Computed values

YInN2 [C2/m]
functional: DFT (r2SCAN)
hole effective mass mh* harmonically averaged over directions: 0.629 m_0